InBPAs(112̄0) slab in No. 156, 5.6 Å thin film by DFT (PBEsol) (remark: doubtful) => density of states within about 0.2 eV of the Fermi energy 0.159 states/eV per atom
WMo in No. 65 by DFT (PBEsol) => density of states within about 0.2 eV of the Fermi energy 0.541 states/eV per atom
ZrVS2Se2 in Pm, sheet, 2 layers by vdW-DF-C09 => density of states within about 0.2 eV of the Fermi energy 0.518 states/eV per atom, spin polarization near the Fermi level 78.39 %, largest local magnetic moment (spin contribution) 1.186 Bohr magnetons
α-zirconium monosilicide in No. 62 by DFT (PBE) => density of states within about 0.2 eV of the Fermi energy 0.270 states/eV per atom
Co₂NiSi₆ in No. 71 by PW91 => density of states within about 0.2 eV of the Fermi energy 0.222 states/eV per atom
palladium(111) slab, 6.8 Å thin film by DFT (PBEsol) => density of states within about 0.2 eV of the Fermi energy 2.558 states/eV per atom
titanium nitride(110) slab, 10.5 Å thin film by DFT (PBE) => density of states within about 0.2 eV of the Fermi energy 0.478 states/eV per atom
SnNbVS6 in Cm by DFT (PBE) => density of states within about 0.2 eV of the Fermi energy 0.389 states/eV per atom, spin polarization near the Fermi level 22.55 %, largest local magnetic moment (spin contribution) 1.195 Bohr magnetons